Simulation summary

one F atom on free-standing graphene with a divacancy whose 4 rim atoms each carry one H; transition-state theory on r²SCAN+rVV10 (remark: not checked against measurements; the highest hop lies on one face, not in the crossing; rough, by a factor of ten or more; no tunnelling); log10 of the rate of crossing the barrier through the sheet in s⁻¹ (from where it lands, 25 °C) -18.8; log10 of the prefactor for crossing the barrier through the sheet in s⁻¹ (from where it lands, 25 °C) 13.5; log10 of the rate of crossing the barrier through the sheet in s⁻¹ (from where it lands, 400 °C) -0.9; log10 of the prefactor for crossing the barrier through the sheet in s⁻¹ (from where it lands, 400 °C) 13.4